Q: What does r²SCAN ΔSCF on HSE06 geometries give for an O atom (bonded to 1 Al at 1.74 Å and 2 Ga at 1.94 to 1.96 Å; at the interface) in a stack of Al2O3 on gallium-terminated (001) GaAs (remark: atoms' shifts narrowly missed their lab check; one small model of the interface)?
A: The O 1s core-level shift with respect to the mean binding energy in the a-Al2O3 interior is -0.60 eV.